Calculated properties

Compound	Space group	System	Method	Electron work function [eV]
(0001)-oriented Ag3Zn3In surface	P63/m, no. 176	4.6 Å thick film	HSE12s	4.21